Simulation summary

## gaseous SeH(hmds), name: (bis(trimethylsilyl)amido)hydridoselenium
ωB97M-V without VV10//ωB97X-D3(BJ) results
remark: not checked against measurements
isotropic static electronic polarizability: 23.3 Å^3

## gaseous In(NH2)(NHtBu)2, name: amidobis(tert-butylamido)indium
ωB97M-V without VV10//ωB97X-D3(BJ) results
remark: not checked against measurements
isotropic static electronic polarizability: 24.3 Å^3